Simulation summary

At the DFT-r2SCAN level, the (11-20) surface of TaSiC$_2$ (space group #160) (d$_{slab}$ = 6.4 Å) (remark: doubtful: it includes the strain energy of another functional's geometry) shows a surface energy of 1.92 J/m2.

At the DFT-PBEsol level, Mg6SeTe5 (space group Cm) shows a density of 3.721 g/cm³, a mean distance to the nearest neighbour of 2.717 Å, a lattice constant a of 23.40 Å, a lattice constant b of 4.508 Å, a lattice constant c of 7.301 Å and a β of the conventional cell of 90.04 °.

According to DFT-PBE, the (110) surface of Cs$_2$NiO$_2$ (space group #139) (d$_{slab}$ = 12.3 Å) (remark: doubtful: it includes the strain energy of another functional's geometry) has a surface energy of 0.13 J/m2.

According to DFT-HSE06, ScYO$_3$ (space group #8) has a computed band gap of 5.54 eV. Measurements on ScYO3 (amorphous) find a band gap of 6.0 eV (film).

According to MACE-MPA-0+D3(BJ) (machine-learned potential), a sheet of Sb$_2$SeTe$_2$ (space group #6) (1L) has a formation energy of -0.11 eV/atom.

At the DFT-PBE level, Lu (space group P63/mmc) shows a density of states within about 0.2 eV of the Fermi level of 1.732 states/eV per atom and a mean Fermi velocity of 2.913 10⁵ m/s.

At the RPBE level, the (001) surface of rock-salt niobium(IV) carbide (d$_{slab}$ = 4.5 Å) shows a density of states within about 0.2 eV of the Fermi level of 0.360 states/eV per atom.

According to r2SCAN+D3(BJ), a sheet of ordered SnPtS$_{3.5}$Se$_{0.5}$ (space group #8) (1L) has a hole mass (harmonic mean over directions) of 0.604 m_e.